First-principles data

Within LAK, L21 LuCu2In (r²SCAN geometry) is found to have a v_F (Fermi-surface average) of 7.79 ×10⁵ m/s. Within r2SCAN+rVV10, the removal of one surface atom as H2O(g) on pristine monoclinic ZrO2(-111) slab after adding 6.8 HF per nm² as adsorbate (cell area 1.33 nm²) (remark: not checked against measurements; a rebuilt layer, which a real surface needn't reach; an upper bound) is found to have an energy of removal at the most favourable site found, using surface ligands where any are needed of 1.49 eV. wz-AlN with a cation-site In concentration of 8.33% ((0001) film, ε_xx = ε_yy = +2%, single SQS cell (Al44In4N48), single ferroelectric domain) was studied in r²SCAN (remark: not checked against measurements), where its elastic stiffness coefficient c11 (Voigt notation) equals 349 GPa, its elastic stiffness coefficient c12 (Voigt notation) equals 107 GPa, its elastic stiffness coefficient c13 (Voigt notation) equals 102 GPa, its elastic stiffness coefficient c33 (Voigt notation) equals 317 GPa and its elastic stiffness coefficient c44 (Voigt notation) equals 119 GPa. Within HISS, interstitial H in amorphous In-Ga-O with an In/Ga atomic ratio of 1/5 (sample #6, 180 atoms) (remark: a learned potential made the glass; the activation energy is too high, to judge by measurements) is found to have a migration energy for long-range transport measured from the global-minimum site, charge state +1 of 1.67 eV. the aqueous-phase peroxyacetic acid oxidation of the Ge-H bond in a Ge(SiH3)2F-H cluster representing SiGe (3 extra explicit H2O, [etchant] = 1 M, multistep oxidation pathway) was studied in ωB97M-V/C-PCM//B3LYP-D4 (remark: this method missed its lab check; no saddle was found, so a constrained structure stands in for it), where its ΔG of TS1 for Ge-O bond formation at 25 °C with respect to the separate reactants equals 36.0 kJ/mol. Within LAK on r2SCAN geometries, an O atom (bonded to 2 In and 2 Zn at 1.90 to 2.09 Å) in amorphous oxide of In and Zn in the atomic ratio 1:2 (pristine structure from quench run 2) (remark: such values missed their lab check; a learned potential made the glass) is found to have a NQCC C_Q for ¹⁷O of 2.16 MHz. Sb replacing N in GaN (total spin moment of 1 μB in the +3 charge state and 2 μB in the +2 charge state) was studied in r²SCAN (remark: the spin is unsure; a lower electronic state was found; one charge would lose its carrier to a band; from an extrapolated curve; such values missed their lab check), where its reorganisation energy λ for q = +3, starting at the q = +2 equilibrium geometry equals 0.36 eV and its Huang-Rhys parameter for charge state +3, from the relaxed geometry of charge state +2 equals 12. gaseous GaC3H7S2 in the saturated vapor over solid Ga2(C2H4S2)2(Me)2 (C2H4S2 has SMILES [S-]CC[S-]) (molecular crystal, space group P-1, Z = 1 in the primitive cell) was studied in rev-vdW-DF2 (remark: this method missed its lab check on differences between like compounds; melting and decomposition are ignored; this method overstates metal-organics' vapor pressures, on average over tenfold; a free molecule has an imaginary mode; this functional's sublimation energies depend on the pseudopotentials), where its gas-phase mole fraction at the 1 Torr saturation temperature equals 0.37. Within r²SCAN, K3Au5In (#74) (r2SCAN cell and atomic positions, with b > c > a) is found to have a ballistic-limit conductance per cross-sectional area, current crossing the (001) plane of 0.174 ×10¹⁵ S/m², a ballistic-limit conductance per cross-sectional area, current crossing the (100) plane of 0.238 ×10¹⁵ S/m², a ballistic-limit conductance per cross-sectional area, current crossing the (010) plane of 0.172 ×10¹⁵ S/m², a ballistic-limit conductance per cross-sectional area, current crossing the (110) plane of 0.238 ×10¹⁵ S/m², a ballistic-limit conductance per cross-sectional area, current crossing the (101) plane of 0.218 ×10¹⁵ S/m² and a ballistic-limit conductance per cross-sectional area, current crossing the (011) plane of 0.173 ×10¹⁵ S/m². Within rev-vdW-DF2, the reaction NbH2(Cp)* → NbH(Cp)* + H* on Si-terminated NbSi2(10-12) (remark: this method puts whole depositions too far uphill; the surface itself rearranges) is found to have a reaction energy at infinite separation of the adsorbed species of -0.22 eV. Within rev-vdW-DF2 on r2SCAN+rVV10 geometries, single Al atom on free-standing ML 1H-WSe2 with a pair of nearest-neighbour vacant Se columns (remark: the same calculation in r2SCAN+rVV10 missed its lab check) is found to have a depth of the deepest binding site below the free-atom energy (positive if bound) of 2.82 eV, an energy of the transition state for crossing the sheet, with the free atom as zero of -2.15 eV, an energy change from an adatom on the pristine sheet to the most stable site of -1.93 eV and an energy difference between the penetration transition state and an adatom on the pristine sheet, positive if the transition state is higher of -1.26 eV. A Mo atom (in C4MoO4; bonded to 4 C, and to 3 Ir of the surface) of reacted Mo(CO)6 (split into C4MoO4 (on Ir) and 2 × CO (on Ir)) on bare Ir(111) slab (coverage 0.98 × 10¹⁴ cm⁻²) was studied in r2SCAN+rVV10 (remark: other products may be lower), where its shortest Mo–C bond length equals 1.97 angstrom, its longest Mo–C bond length equals 2.14 angstrom, its shortest adsorbate–surface Mo–Ir distance equals 2.62 angstrom, its longest Mo–Ir bond length to the surface equals 2.85 angstrom and its height above the topmost non-hydrogen atom of the adsorbate-free surface equals 2.3 angstrom. Within rev-vdW-DF2, the elementary step SiCl3OH* + * → SiCl2OH* + Cl* on tetragonal WSi2(112) with Si termination (remark: this method missed its lab check) is found to have a forward barrier E_a,fwd, referenced to the adsorbed reactant of 0.59 eV and a transition-state energy referenced to the vapor-phase reactant of 0.05 eV. Within r²SCAN, vacancy-compensated La-doped Pca2₁ Hf0.5Zr0.5O2, La on 6.25% of cation sites and vacancies on 1.56% of O sites (ε = +2% (biaxial), (111) film, Hf15Zr15La2O63 SQS supercell, uniform P reversal, oxygen moving across the cation planes via a Pbcm structure) (remark: not checked against measurements) is found to have a polarization reversal barrier of 156.0 meV per formula unit, a total energy change on polarization reversal with the dopant configuration frozen of 0.0 meV per formula unit and a P_s = ΔP/2 along the c axis of 70.9 μC/cm². the aqueous oxidation of the Ge-H bond of GeF3-H by HO2⁻ (3 further explicit waters, etchant at 1 mol/L, multistep oxidation) was studied in LC-ωPBE-D3(BJ)/SMD//B3LYP-D4 (remark: this method missed its lab check; no saddle was found, so a constrained structure stands in for it; in ωB97M-V/SMD it lies below a neighboring minimum, so is no barrier from that side), where its ΔG of TS1 for Ge-O bond formation at 25 °C with respect to the separate reactants equals 29.2 kJ/mol. the initial complex of RhCl(PF3)2 with Al(CH3)3 on the gas-phase ligand-exchange pathway to Rh(CH3)(PF3)2 + Al(CH3)2Cl (spin-zero state) was studied in ωB97M-V//ωB97X-D3(BJ) (remark: not checked against measurements), where its ΔH_298 with respect to the isolated reactants equals -135.9 kJ/mol. In on Be's site in wurtzite BeO (P63mc) (charge -1, no free-carrier scattering, averaged over directions) was studied in r2SCAN + T-matrix and Boltzmann transport (remark: this method missed its lab check on dopants that give free carriers; the defect's scattering is probably a little low), where its defect concentration for a 10% reduction in lattice thermal conductivity at room temperature equals 2.8e+18 per cm³ and its defect concentration for a 50% reduction in lattice thermal conductivity at room temperature equals 3.4e+19 per cm³. Within GGA-PBEsol, the band of the bend of CH bonded to two C (mixed with the C-C stretch of CH bonded to two C; the highest in wavenumber of 8 such; 2 modes per cell) at the reacting site after the step aniline → NHPh* + H* (aniline dissociates at a bond to H) on bare Cu(111) (0.9 nm² cell) (remark: not checked against measurements; the product may have lower forms) is found to have an IR intensity per cell with the field normal to the surface of 3.6 km/mol. the dissociation of adsorbed SiH3OCH(CH3)2 into adsorbed SiH2OCH(CH3)2 and adsorbed H on the Si-terminated (021) surface of C49-TiSi2 (indexed with a < c < b) was studied in rev-vdW-DF2 (remark: the barrier may be too low, as DFT didn't follow the whole path), where its transition-state Si–H bond length for the bond being broken equals 1.71 angstrom, its transition-state imaginary-mode wavenumber with immobile slab atoms, sign dropped equals 173 cm^-1, its q_ads(TS), net Bader charge equals -0.25 e and its zero-point vibrational energy correction to the forward reaction barrier equals -0.07 eV. the gas-phase reaction CI → C + I was studied in a collision-limit estimate on CCSD(T)//PBE0-D3(BJ) (remark: not checked against measurements), where its upper limit of log10 k∞ (k∞ in s⁻¹) at 200 °C equals -13.6, its upper limit of log10 k∞ (k∞ in s⁻¹) at 300 °C equals -8.6 and its upper limit of log10 k∞ (k∞ in s⁻¹) at 400 °C equals -5.1. Within optB88-vdW//rev-vdW-DF2, the reaction Ti(NH2)F4* → Ti(NH)F4* + H* on N/Ti-terminated TiN(100) (remark: this method puts whole depositions too far uphill) is found to have a reaction energy at infinite separation of the adsorbed species of 0.75 eV. An F atom (bonded to C; F-C 1.38 Å; one of 3 alike) of intact adsorbed hexafluoroacetylacetone (enol) on bare Mo(110) slab (coverage 0.89 × 10¹⁴ cm⁻²) was studied in PBEsol ΔSCF on r2SCAN+rVV10 geometries (remark: its lab check passed, but had no case like this), where its F 1s BE (vs. E_F, one-point calibration to experiment) equals 687.46 eV. Within rev-vdW-DF2 on r2SCAN+rVV10 geometries, one He atom in HfSiO4 glass (guest in the most stable position of one cell, its centre 3.04 Å from the nearest atom of the empty glass, nearest guest–host pair He–O at 3.04 Å) (remark: not checked against measurements; a learned potential made the glass) is found to have a solution energy (relative to the free gas, negative if bound) of -0.06 eV. Within HSE06 on r2SCAN geometries, a Ga atom (bonded to 4 O; 3.72 Å from the defect) at interstitial H (charge -1; as H on metal; nearest metals In at 1.8 Å, Zn at 2.1 Å, In at 2.8 Å, Ga at 3.1 Å and Zn at 3.3 Å) in a-InGaZnO4 (cooling rate 270 K/ps) (remark: such values missed their lab check; a learned potential made the glass; usually not the lowest form at this charge; includes a lasting rearrangement of the glass) is found to have a ⁷¹Ga QCC (C_Q) of 18.0 MHz.